Calculated properties

According to r2SCAN, NiMgO<sub>2</sub> in C2/m, No. 12 (remark: not the ground state) has a direction-averaged hole mass m<sub>h</sub> (harmonic mean) of 1.855 m0 and a largest on-site spin moment of 1.657 Bohr magnetons.
According to PBE, AlGa<sub>2</sub>Sc<sub>3</sub>N<sub>6</sub> in P3m1, No. 156 (remark: doubtful) has a direction-averaged hole mass m<sub>h</sub> (harmonic mean) of 6.155 m0.
According to PBEsol, Sn<sub>3</sub>GeO<sub>8</sub> in P2, No. 3 (remark: doubtful) has a direction-averaged hole mass m<sub>h</sub> (harmonic mean) of 2.436 m0.
At the PBEsol level, Al<sub>2</sub>InN<sub>3</sub> in Cc, No. 9 ((001)-plane biaxial strain: -2.25%, cell clamped out of plane) (remark: doubtful) shows a direction-averaged hole mass m<sub>h</sub> (harmonic mean) of 0.804 m0.
According to PBEsol, MoZn<sub>3</sub>N<sub>4</sub> in Pmc2<sub>1</sub>, No. 26 has a direction-averaged hole mass m<sub>h</sub> (harmonic mean) of 1.310 m0 and an energy per atom referenced to the Pmn21 atomic arrangement of 136.0 meV/atom.
At the PBE level, HfZr<sub>3</sub>O<sub>8</sub> in P-4m2, No. 115 (under biaxial strain of +2% in the (001) plane) (remark: doubtful) shows a direction-averaged hole mass m<sub>h</sub> (harmonic mean) of 1.384 m0.
At the optB86b-vdW level, zinc blende SiGe in F-43m, No. 216 (+1% uniaxial strain parallel to [111]) shows a direction-averaged hole mass m<sub>h</sub> (harmonic mean) of 0.141 m0, an energy relative to the unstrained structure of 1.039 meV/atom and a stress along the uniaxial loading direction (positive for tension) of 1.591 GPa.
At the rev-vdW-DF2 level, ZnSn<sub>3</sub>O<sub>4</sub> in C2/m, No. 12 shows a direction-averaged hole mass m<sub>h</sub> (harmonic mean) of 0.302 m0.
At the LDA level, InScN<sub>2</sub> in P3m1, No. 156 (remark: doubtful) shows a direction-averaged hole mass m<sub>h</sub> (harmonic mean) of 0.647 m0.
According to PBE, tetragonal BaCaHf2O6 in P4/mmm, tetragonal (remark: doubtful) has a direction-averaged hole mass m<sub>h</sub> (harmonic mean) of 1.261 m0.
According to AM05+U, sulvanite-type NbCu<sub>3</sub>S<sub>4</sub> (+2% uniaxial strain parallel to [001]) has a direction-averaged hole mass m<sub>h</sub> (harmonic mean) of 0.787 m0, an energy relative to the unstrained structure of 2.124 meV/atom and a stress along the uniaxial loading direction (positive for tension) of 1.787 GPa.
At the LDA level, orthorhombic AlAs2GaIn2P2 in Pmm2 (+4.5% shear strain between [100] and [010]) shows a direction-averaged hole mass m<sub>h</sub> (harmonic mean) of 0.125 m0, an energy relative to the unstrained structure of 3.761 meV/atom and a τ of 1.141 GPa.
According to WC, In2GaAlO6 in R3 (-1.6% biaxial strain in the (0001) plane) (remark: doubtful) has a direction-averaged hole mass m<sub>h</sub> (harmonic mean) of 2.078 m0.
At the PBEsol level, CdZn3S3Se in P3m1 shows a direction-averaged hole mass m<sub>h</sub> (harmonic mean) of 0.327 m0, a G<sub>VRH</sub> of 26.71 GPa, a VRH Young's modulus of 71.00 GPa, an elastic stiffness constant C<sub>11</sub> of 104.6 GPa and an elastic stiffness constant C<sub>12</sub> of 53.21 GPa.
At the PBE level, Ta<sub>2</sub>Sr<sub>2</sub>O<sub>7</sub> in Fd-3m, No. 227 shows a direction-averaged hole mass m<sub>h</sub> (harmonic mean) of 1.373 m0, a G<sub>VRH</sub> of 96.50 GPa, a VRH Young's modulus of 239.3 GPa, an elastic stiffness constant C<sub>11</sub> of 258.4 GPa and an elastic stiffness constant C<sub>12</sub> of 100.6 GPa.
At the PBEsol level, GaCuMg<sub>4</sub>O<sub>6</sub> in P2/m, No. 10 (pressurized to 2 GPa) (remark: doubtful) shows a direction-averaged hole mass m<sub>h</sub> (harmonic mean) of 2.897 m0.